CrF5 (space group Pbcm, #57) was studied in HSE06 (remark: doubtful), where its calculated widest gap near the Fermi level equals 2.948 eV.

A Cu dopant on a Si site (Cu_Si) (site 1 of 2) in beta-FeSi2 (substitution level 1/16) was studied in r2SCAN+rVV10, where its calculated gap between filled and empty levels equals 0.000 eV.

A (100) slab of PtCu2Al (space group I-4m2, #119) (7.5-Å-thick slab) was studied in rev-vdW-DF2 (remark: doubtful: it includes the strain energy of another functional's geometry), where its surface energy equals 1.8 J/m².

Within MACE-MPA-0 (machine-learned potential), a (100) slab of ordered InAs0.4Sb0.6 (space group Imm2, #44) (9.0-Å-thick slab) is found to have a surface energy of 0.4 J/m².